Computed values

formula  symmetry  functional  remark  c-axis resistivity due to electron-phonon scattering at 300 K [μΩ cm]  experiment
Zr4N2SbS  P-6m2  r2SCAN meta-GGA  doubtful  48.51  -
AlB2-type HfB2  P6/mmm  r2SCAN meta-GGA  doubtful: two programs disagree under PBEsol  5.699  resistivity 11 μΩ cm